Computed values

Compound & Symmetry & Case & Functional & Remark & Result \\
\hline
(11-20)-oriented SiC3 surface & R3m, rhombohedral & 7.1 Å film & PBE+rVV10L & doubtful: it includes the strain energy of another functional's geometry & surface energy γ 2.4 J m⁻² \\
(100)-oriented ordered PtGe0.5Si0.5 surface & Pmn21, orthorhombic & 3.6 Å film & GGA-PBEsol & doubtful & electron work function 4.9 eV \\
marcasite-type chromium diantimonide & - & Si incorporated on the Sb sublattice, 1 in 16 & MACE-MPA-0 (machine-learned potential) & not the ground state & substitutional energy 0.6 eV \\
In2GaAsSb2 & P3m1, trigonal & Se incorporated on the Sb sublattice (next to 1 Ga and 3 In), 1 in 12 & PET-MAD-S 1.6 (machine-learned potential) & - & substitutional energy -0.7 eV \\
CoFe7N2 & P4/mmm & - & HSE06 hybrid DFT & - & magnetic moment per atom 2.2 μ_B/atom \\
(010)-oriented η2-AlCu surface & - & 8.0 Å film & MACE-MPA-0 (machine-learned potential) & - & surface energy γ 1.2 J m⁻² \\
TaNbAl6 & C2/m & - & GGA-PBE & - & cell volume per atom 16 Å³/atom \\
CdMg2O3 & I-4m2, tetragonal & Cu incorporated on the Mg sublattice, 25% Cu & GGA-PBEsol & - & net spin magnetization integrated over the cell 1 Bohr magnetons; largest atomic spin magnetic moment 0.709 Bohr magnetons \\
ordered Sn0.2Si0.8C & R3m, rhombohedral & neutral Li in an interstitial position, 30-atom cell, from the pure elements & GGA-PBEsol & doubtful: it includes the strain energy of another functional's geometry & formation energy 2.0 eV \\
ordered Ga0.5Al0.5P & R3m, rhombohedral & Ge incorporated on the P sublattice (next to 1 Al and 3 Ga), 1 in 14 & GGA-PBEsol & - & substitutional energy 1.9 eV \\
MnCo & P-6m2 & (11-20) surface, 6.1 Å film & GGA-PBEsol & doubtful & surface energy γ 3.3 J m⁻² \\
monoclinic NbTe2 & C2/m & (010) surface, 7.2 Å film & GGA-PBEsol & - & mean density of states in a window of roughly ±0.2 eV centred on E_F 0.577 states/eV per atom \\